DFT results

Task: estimate the MACE-MPA-0 (machine-learned potential) result for cubic HfAu₂Sn (space group No. 225) (remark: without LO-TO splitting).
Answer: top zone-centre optical mode 108 cm-1

Task: estimate the HSE06@PBE result for rhombohedral NaNCO (space group No. 160) (+2% biaxial strain parallel to (112̄0)).
Answer: theoretical band gap E_g 5.87 eV